Within DFT-PBE, PdNi3Ge2Si2 in Pm is found to have a formation energy of -0.39 eV atom⁻¹.